At the DFT-r2SCAN level, YNiSb2 (P4/nmm, #129) shows an orbital-resolved DOS at EF for Y 4d (eV⁻¹ per Y atom) of 0.52, an orbital-resolved DOS at EF for Ni 3d (eV⁻¹ per Ni atom) of 0.77, an orbital-resolved DOS at EF for Sb 5s (eV⁻¹ per Sb atom) of 0.030 and an orbital-resolved DOS at EF for Sb 5p (eV⁻¹ per Sb atom) of 0.37.

According to DFT-r2SCAN, Ca2RhCu3Ga4 (P-4m2, #115) has an interband ε2 at 0.5 eV of 68, an interband ε2 at 0.75 eV of 68, an interband ε2 at 1 eV of 42, an interband ε2 at 1.25 eV of 31, an interband ε2 at 1.5 eV of 27 and an interband ε2 at 2 eV of 14.

At the DFT-r2SCAN level, Li2YAsO (P4/mmm, #123) shows an Y 4d electron count per atom (filled states) of 1.8, a centre of gravity of the occupied Y 4d states with respect to the top of the valence band of -3.04 eV, an As 4s electron count per atom (filled states) of 1.5, a centre of gravity of the occupied As 4s states with respect to the top of the valence band of -10.00 eV, an As 4p electron count per atom (filled states) of 4.2 and a centre of gravity of the occupied As 4p states with respect to the top of the valence band of -1.82 eV.

According to DFT-r2SCAN, Zr5InSb2 (I4/mcm, #140) has a bare intraband plasma frequency ħω_p of 2.64 eV, a lowest of the three principal unscreened plasma energies of 1.71 eV, a lowest plasmon energy of 16.61 eV, a plasmonic quality factor −ε1/ε2 at 633 nm of 0.01, a solar absorptivity of the opaque material of 47 % and a daylight transmission at 10 nm thickness of 31 %.

At the r2SCAN + spin-orbit coupling level, KAgBaCl4 (P21/m) shows a spin splitting of the valence band of 0.00 meV, a spin-splitting parameter α of the valence band of 0.00 eV Å, a spin splitting of the conduction band of 0.00 meV and a linear spin-splitting coefficient of the conduction band of 0.00 eV Å.

According to DFT-r2SCAN, ThRh2Cd (P4/mmm) has a volume of 19 A^3/atom.

According to DFT-r2SCAN, C14 YRu2 has a CIELAB lightness of 84, a CIELAB red-green coordinate a* of 1, a CIE 1976 b* coordinate of 3 and a CIELAB chroma C* of 3.

According to r2SCAN+rVV10, C22H30FeO4 (P-1, #2) has a second-order elastic constant C45 of -0.9 GPa, a second-order elastic constant C46 of -1.5 GPa and a second-order elastic constant C56 of -1.7 GPa.

Measurements on MnTe2 (Pa-3) find a bulk modulus of 32.4 GPa (pyrite). According to r2SCAN+rVV10, pyrite-type MnTe2 has a B0 of 44 GPa.

According to DFT-r2SCAN, Ni2IrZn4 (I4/mmm) (remark: metallic, and in good metals electrons carry most of the heat) has a Pugh ratio (K/G) of 2.50, a P-wave velocity VP of 4.94 km/s, a shear-wave speed cs of 2.52 km/s, a mean acoustic wave velocity of 2.83 km/s, a TD of 351 K and a minimum lattice thermal conductivity κ_min of 0.97 W/mK.

According to DFT-r2SCAN, ScMg2Sb (P4/mmm) has a volume of 22 A^3/atom.

According to DFT-r2SCAN, YIrSn (P-62m, #189) has a volume-specific absorption cross-section σ_abs/V of a small sphere in H₂O (400–700 nm) of 11 μm²/μm³ and a volume-specific absorption cross-section σ_abs/V of a small sphere in H₂O (700–1350 nm) of 6.7 μm²/μm³.

According to DFT-r2SCAN, HfAg4 (I4/m) has a B0 of 122 GPa.

According to r2SCAN+rVV10, RbLi2BiCl6 (R-3, #148) has a rate of change of the band gap with pressure of 27.6 meV/GPa, a calculated volumetric deformation potential of the energy gap of -0.46 eV, a calculated logarithmic volume derivative of the minimum direct bandgap of -0.33 eV and a bulk modulus B of 16.5 GPa.

At the DFT-r2SCAN level, Y2MgCo2 (P4/mbm, #127) shows an Y 4d electron count per atom (filled states) of 2.4, a centroid of the occupied Y 4d PDOS (EF = 0) of -1.77 eV, a Co 3d electron count per atom (filled states) of 7.9 and a centroid of the occupied Co 3d PDOS (EF = 0) of -2.00 eV.

According to DFT-r2SCAN, ScCo3 (P6_3/mmc, #194) has a magnetisation μ0M of 0.93 T and a Fermi-level spin polarization of -61 %.